Ca$_2$Ag$_2$ZnNi$_7$ (space group Pm, no. 6) | MS-PBEl | density of states within about 0.4 eV of the Fermi level 0.973 states/eV per atom
Zr$_2$FeAl$_3$ (space group R$\bar{3}$m, no. 166), spins up-up-down-down | r²SCAN | density of states within about 0.4 eV of the Fermi level 0.765 states/eV per atom | largest spin moment on one atom 2.610 μB
MgNi$_2$Te$_3$ (space group P6$_3$22, no. 182) | MGGAC | density of states within about 0.4 eV of the Fermi level 0.570 states/eV per atom
Fe$_{13}$CoIr$_2$ (space group P4/mmm, no. 123) | PBEsol | density of states within about 0.4 eV of the Fermi level 0.881 states/eV per atom | spin polarisation near the Fermi level 8.58 % | shear modulus (Hill average) 96.91 GPa | Young's modulus (Hill average) 251.0 GPa | elastic constant C11 293.6 GPa | elastic constant C12 165.4 GPa
NbSn$_4$S$_6$Se$_4$ (space group P3m1, no. 156) | rVV10 | density of states within about 0.4 eV of the Fermi level 0.230 states/eV per atom
SrCaPtCuAl$_4$ (space group C2, no. 5), C2 order | BEEF-vdW | density of states within about 0.4 eV of the Fermi level 0.424 states/eV per atom
VFeAu$_4$ (space group Cmmm, no. 65) | MGGAC | density of states within about 0.4 eV of the Fermi level 0.620 states/eV per atom | spin polarisation near the Fermi level 15.74 % | largest spin moment on one atom 3.135 μB
Nb8CuNi3Al12 (space group R-3m) | BEEF-vdW | density of states within about 0.4 eV of the Fermi level 0.582 states/eV per atom
Ga2Al4As3N3 (space group P3m1) | HSE06 | density of states within about 0.4 eV of the Fermi level 0.044 states/eV per atom
Rh$_4$Ni$_3$PtGe$_4$ (space group P$\bar{4}$3m, no. 215), at 9 GPa | r²SCAN | density of states within about 0.4 eV of the Fermi level 0.411 states/eV per atom
C2H3HgClN (space group P21/m) | r²SCAN+D3(BJ) | density of states within about 0.4 eV of the Fermi level 0.076 states/eV per atom
CaTaO3 (space group I4/mcm), on the lattice of SrTaO3 | r²SCAN | density of states within about 0.4 eV of the Fermi level 0.297 states/eV per atom
Au$_9$ZnGa$_2$ (space group P4/mmm, no. 123) | PBEsol | density of states within about 0.4 eV of the Fermi level 0.371 states/eV per atom
Co6NiTa2V2 (space group P3m1) | r²SCAN | density of states within about 0.4 eV of the Fermi level 0.869 states/eV per atom
BaPd$_4$O$_8$ (space group R$\bar{3}$m, no. 166) | PBEsol+SOC (remark: doubtful: a missing or small moment may come from starting with too little spin, or none) | density of states within about 0.4 eV of the Fermi level 0.826 states/eV per atom
LaBiS (space group P4/nmm, no. 129) | vdW-DF-C09 (remark: doubtful) | density of states within about 0.4 eV of the Fermi level 0.226 states/eV per atom